Calculated properties

According to LDA, PdPtSi₂ (space group Pmn2₁) has a volume of 14.6 Å³ per atom.
According to MACE-MPA-0+D3(BJ) (machine-learned potential), a sheet of Mo₂WS₆ (space group Cm) (1L nanosheet) has a formation energy of -0.88 eV per atom.
According to MACE-MPA-0 (machine-learned potential), SnTa₂GeO₈ (space group I4̄) has a formation energy of -2.30 eV per atom.
According to PBE, ZrSiC₂ (112̄0) (space group P6₃mc) (5.0 Å thin film) (remark: doubtful: it includes the strain energy of another functional's geometry) has a surface energy of 1.59 J/m².
When Te (P3121) is measured, the ionisation energy is 4.9 eV (photoemission threshold). According to r2SCAN, t-Te (0001) (6.0 Å thin film) has an ionization potential of 5.82 eV.
At the LDA level, substitutional Zn on the B site (next to 3 As and 1 Sb) in GaB₂AsSb₂ (space group P3m1) (1 out of 8) shows a density of states within about 0.4 eV of the Fermi level of 0.104 states/eV per atom.
At the EAM (force field) level, Fe2CoPd (space group P4/mmm) shows a bulk modulus of 159 GPa.
At the PBEsol level, AlGa₂P₃ (100) (space group I4̄m2) (5.8 Å thin film) shows a mean distance to the nearest neighbour of 2.338 Å, a distance between the film's outermost nuclei of 4.282 Å and a shortest distance between two atoms of 2.320 Å.
At the PBE level, the neutral Co vacancy in ZrCo₂Si₂ (space group I4/mmm) (supercell size: 25 atoms, reference: pure elements) (remark: doubtful: it includes the strain energy of another functional's geometry) shows a formation energy of 1.36 eV.
According to r2SCAN, a sheet of SnPtS2Se2 has an ionization potential of 5.78 eV.
According to PBEsol, a neutral Mg vacancy in MgGeN2 (space group P3m1) (under -2.25% of biaxial strain in the (0001) plane (on the ordered crystal's own axes), 36-atom cell) has a mean outward shift of the defect site's first shell of neighbours of -0.043 Å and a largest shift of a host atom of 0.123 Å.
At the PBEsol level, Bi substituting for Si (site 3 of 5) in SiSn (space group Cm) (1 in 15) shows a lattice constant a of 7.398 Å, a lattice constant b of 4.271 Å, a lattice constant c of 17.64 Å, a mean distance from the doped site to its 4 nearest neighbours of 2.839 Å and a change in volume per atom of 2.613 %.
According to PET-MAD-S 1.6 (machine-learned potential), AlInSb₂ (space group R3m) has a volume of 32.1 Å³ per atom.
At the SevenNet-0 (machine-learned potential) level, substitutional Cd on the Ag site in AgYO₂ (space group P6₃/mmc) (1 in every 8, with +1.2% equibiaxial strain parallel to (0001) in the ordered crystal's frame) shows a substitution energy of -0.58 eV.
At the HSE06@PBE level, a sheet of Ga₂SeS (space group P3̄m1) (number of layers: 4) shows an electron affinity of 3.78 eV.
At the rigid-ion Morse (force field) level, SiGeO₄ (space group I4₁md) shows an energy of mixing from SiO2 and GeO2 in the P42/mnm structure of 17.89 meV/atom.